DFT results

formula; space group; theory; electronic DOS in a window of about ±0.4 eV centered on the Fermi energy [states/eV per atom]
BaY2O3; C2/m; HISS; 0.298